Computed values

SCAN gives rock-salt CsCl(001) (13.8 Å slab) (remark: doubtful: it includes the strain energy of another functional's geometry) a surface energy of 0.11 J/m^2.
DFT (PBE) gives AuBi₂(111) (Fm3̄m, cubic) (8.2 Å slab) a surface energy of 0.41 J/m^2.
DFT (PBE) predicts that C54 TiSi₂(100) (Fddd, orthorhombic) (7.2 Å slab) has a surface energy of 2.08 J/m^2.
DFT (PBEsol) gives 2H-LiNbS₂(101̄0) (11.5 Å slab) a surface energy of 1.61 J/m^2.